crystal & space group & method & remark & formation energy from the elements [eV atom⁻¹] \\
\hline
Au$_{4}$Ag$_{4}$Sn & I4/mmm, #139 & r2SCAN+SOC & doubtful: it includes the strain energy of another functional's geometry & -0.04 \\
Al$_{6}$MoO$_{12}$ & R-3, #148 & PBEsol & - & -2.78 \\
Pb$_{2}$MgSbBi & Cmc2$_{1}$, #36 & GAM & doubtful: it relaxed to a cell whose proportions differ from the given one's by over 8% & 0.11 \\
Ca$_{4}$SbSe$_{2}$Cl & I4/mmm, #139 & PBEsol & - & -1.78 \\
Zr$_{2}$TiVS$_{8}$ & P-3m1, #164 & LDA & - & -1.61 \\
Fe$_{7}$Sn & I4/mmm, #139 & PET-OMat-S (machine-learned potential) & - & 0.04 \\
V$_{6}$NO & R-3, #148 & r2SCAN & - & -0.90 \\
Ti$_{2}$MoN$_{3}$ & Immm, #71 & LAK & doubtful: it includes the strain energy of another functional's geometry & -1.27 \\